Calculations on a Ge_Al-N_O pair in alpha-aluminum(III) oxide (energetically preferred configuration in each charge state) with HSE06 (remark: not checked against measurements) yield a lowest eigenvalue of the elastic dipole tensor in charge state 0 (positive for lattice expansion) of 4.4 eV, a P2 (q = 0), elastic dipole tensor eigenvalue with P1 ≤ P2 ≤ P3 (positive for expansion) of 5.1 eV and a largest principal value of the elastic dipole tensor in charge state 0 (positive for lattice expansion) of 6.6 eV.